With PBEsol on HSE06 geometries, we obtain for an O vacancy (charge 0; 0.9 Å into the amorphous HfO2 from the interface; nearest its centre are Si at 1.4 Å, Hf at 1.9 Å and O at 2.5 Å) in a stack of HfO<sub>2</sub>/Si(001) (remark: atoms' shifts narrowly missed their lab check; one small model of the interface) an initial-state Si 2p binding-energy shift caused by the defect (one atom 3.7 Å from the defect's centre) of -0.14 eV, an initial-state O 1s binding-energy shift caused by the defect (one atom 3.9 Å from the defect's centre) of -0.04 eV and an initial-state Hf 4f binding-energy shift caused by the defect (one atom 3.9 Å from the defect's centre) of 0.04 eV.
With ωB97X-D3(BJ), we obtain for the gas-phase abstraction Ir(MeCp)(chd) + NH2 → Ir(cyclo[CH2CHCHCHCHCH])(MeCp) + NH3 (chd: 1,3-cyclohexadiene) a reaction entropy at 298 K and 1 bar of 7.1 J/(mol K) and a zero-point contribution to the reaction enthalpy of 1.9 kJ/mol.
Calculations on the MoO<sub>3</sub>(H<sub>3</sub>SiO<sub>4</sub>)<sub>2</sub>(H<sub>2</sub>O)²⁻ ion in water solution (distorted octahedral, singlet, ligand bound by 2 O, protonated at O ×6; ligand, in any protonation state: silicate) with B3LYP-D4/C-PCM with no outer waters yield a O-H bond length of the most positive H of 0.969 Å, a zero-point energy of 341.4 kJ/mol and a coordination number of Mo of 6.
With HSE06 on r2SCAN geometries, we obtain for a recoiling O atom in Al2O3 (corundum structure, bonded to 4 Al, 190-atom cell at 0 K, kicked along [0.96 -1 0.04 0.74], 29° from pointing at a bonded neighbour, on a line that passes 0.8 Å from the O atom 2.6 Å ahead, one trajectory after a recoil of 46.9 eV) (remark: not checked against measurements) a potential energy over the perfect crystal's (at the trajectory's highest frame) of 34.38 eV.
With r2SCAN ΔSCF on r2SCAN+rVV10 geometries, we obtain for a Cl atom (bonded to Al and 2 Ni of the surface) of reacted GeCl4 (split into Cl3Ge (on Al and Ni) and Cl (on Al and Ni)) on bare NiAl(110) (coverage 1.08 per nm²) (remark: not checked against measurements; other products may be lower) a core-level Cl 2p3/2 binding-energy shift (relative to Cl bonded to Ge in gaseous GeCl4, after adding the adsorbate-free surface's work function) of -2.81 eV, an initial-state part of the Cl 2p3/2 shift (relative to Cl bonded to Ge in gaseous GeCl4, after adding the adsorbate-free surface's work function) of 0.22 eV and a final-state (screening) part of the Cl 2p3/2 shift (relative to Cl bonded to Ge in gaseous GeCl4, after adding the adsorbate-free surface's work function) of -3.03 eV.
With RPBE//rev-vdW-DF2, we obtain for CHOH adsorbed on the Mo(110) surface with 2.3 preadsorbed Cp ligands per nm² (1.75 nm² surface supercell) (remark: the same calculation in rev-vdW-DF2 missed its lab check on clean surfaces; an adsorbed state may be short-lived; the clean surface's cell may differ in width) a change in adsorption energy from the clean surface (positive if weaker) of 0.23 eV.
Calculations on an Mo atom dissolved interstitially in amorphous Ta<sub>4</sub>N (starting positions at the largest voids, after relaxation, mean over sites) with r²SCAN (remark: this method missed its lab check; a learned potential made the glass; other atoms move most in some hops; single hops understate the barrier to diffusion) yield a barrier of the easiest single hop of 2.05 eV and a solution energy at the easiest hop's saddle (against bulk Mo) of 2.49 eV.
Calculations on the breaking of the silicon-silicon bond in Si(OH)<sub>3</sub>-SiH<sub>2</sub>OH (a molecular model of silicon) by the F⁻ ion in water (3 additional explicit water molecules, 1 M etchant, associative mechanism) with r2SCAN-D4/SMD//B3LYP-D4 (remark: this method missed its lab check) yield a Gibbs energy of the product complex relative to the separated reactants (25 °C) of -123.5 kJ/mol.
With r2SCAN+rVV10, we obtain for the reaction O-H* + MoOCl4 → O-MoOCl3* + HCl (first ligand exchange) on hydroxylated monoclinic HfO<sub>2</sub>(-111) with 2.3 terminal and 2.3 bridging OH/nm² (surface cell area 1.31 nm²) (remark: not checked against measurements) an adsorption energy before reaction (negative if bound) of -1.67 eV, a reaction energy (from the separated reactants to the separated products) of -1.66 eV, a reaction energy (from the separated reactants to the separated products, at the best site found) of -1.74 eV, a reaction energy (from the separated reactants to the adsorbed products, before desorption) of -2.24 eV and a desorption energy of the gaseous product of 0.59 eV.
With ωB97X-D3(BJ), we obtain for the gas-phase ligand exchange MoF6 + BCl3 → MoClF5 + BCl2F a transition-state entropy at 298 K and 1 bar (relative to the separated reactants, singlet path, step 2 of 2) of -162.8 J/(mol K) and a zero-point contribution to the transition-state enthalpy (relative to the separated reactants, singlet path, step 2 of 2) of 4.7 kJ/mol.
With RPBE ΔSCF on r2SCAN+rVV10 geometries, we obtain for an O atom (bonded to C) of intact adsorbed CO on clean Ru(0001) surface (coverage = 0.99/nm2) (remark: not checked against measurements) a core-level O 1s binding-energy shift (relative to O bonded to C in gaseous CO, after adding the adsorbate-free surface's work function) of -5.99 eV.
Calculations on a free-standing (101) film of 6 cation layers cut from tetragonal (P42/nmc) ZrO2 (indexed on a 3.6 × 3.6 × 5.2 Å cell, bare, doped with 2 Al for Zr and 1 O vacancy per 45 Å² cell, dopants in the outermost cation layer) with r2SCAN on r2SCAN+rVV10 geometries (remark: the same calculation in r2SCAN+rVV10 missed its lab check; the doped film is only metastable with the dopants in the middle) yield a segregation energy from the film's middle (negative if favorable) of -0.663 eV per Al.